DFT results

Compound & Case & Method & Result \\
\hline
gaseous IrO2I & name: iododioxoiridium & ωB97M-V//ωB97X-D3(BJ) & I 5p share of the orbital emptied by vertical ionization 78 %; Ir 5d share of the orbital emptied by vertical ionization 16 %; O 2p share of the orbital emptied by vertical ionization 5 %; root-mean-square radius of the orbital emptied by vertical ionization 1.8 Å \\
gaseous POI & name: iodooxophosphorus & ωB97M-V//ωB97X-D3(BJ) & I 5p share of the orbital emptied by vertical ionization 80 %; P 3p share of the orbital emptied by vertical ionization 6 %; P 3s share of the orbital emptied by vertical ionization 6 %; O 2p share of the orbital emptied by vertical ionization 5 %; root-mean-square radius of the orbital emptied by vertical ionization 1.8 Å \\
gaseous CoI(CO) & name: carbonyliodocobalt & ωB97M-V//ωB97X-D3(BJ) & I 5p share of the orbital emptied by vertical ionization 72 %; Co 3d share of the orbital emptied by vertical ionization 20 %; root-mean-square radius of the orbital emptied by vertical ionization 1.9 Å \\
gaseous GeHI3 & name: triiodogermane & ωB97M-V//ωB97X-D3(BJ) & I 5p share of the orbital emptied by vertical ionization 100 %; root-mean-square radius of the orbital emptied by vertical ionization 2.4 Å \\